First-principles data

| Compound | Space group | Theory | Hole effective mass along the b axis [m₀] | Effective mass of holes at 7° to the ab-plane normal [m₀] |
|---|---|---|---|---|
| CsKHgCl4 | P21/m | r²SCAN+rVV10 | 0.55 | 48 |